Computed values

Pt2Al3 [P-3m1], free-standing 0.44 nm diameter [0001] nanowire, 5 atoms per repeat, as Al3Pt2 | r2SCAN | fractional coordination loss 1 − ⟨Z⟩/Z_bulk of the ideal cut (neighbors within 3.09 Å): 57 % | ratio of undercoordinated to total atoms Nuc/N_tot for the ideal bulk truncation: 100 %
TaC [Fm-3m], free-standing 0.6 nm diameter [110] nanowire, 8 atoms per repeat, as Ta4C4 | r2SCAN | fractional coordination loss 1 − ⟨Z⟩/Z_bulk of the ideal cut (neighbors within 2.68 Å): 33 % | ratio of undercoordinated to total atoms Nuc/N_tot for the ideal bulk truncation: 100 %